Simulation summary

Crystal  Case  Theory  Remark  Core-level F 1s binding-energy shift (relative to F bonded to Mo in gaseous MoF6) [eV]
monoclinic HfO2(001) after amination, with bridge-bonded NH2 at 3.8 nm⁻² and bridge-bonded OH at 3.8 nm⁻²  F atom (bonded to 2 Hf of the surface) of reacted MoF6 (split into F5Mo (on O) and F (on Hf)), adsorbate coverage of 0.95 per nm²  HSE06 ΔSCF on r2SCAN+rVV10 geometries  not checked against measurements; the surface is metastable, as it has a lower form; other products may be lower  -3.78